YPdPt2 [P4/mmm]; r²SCAN; V$_{zz}$(Pt) -13.5 ×10²¹ V/m²; EFG asymmetry parameter η at the Pt site 0.14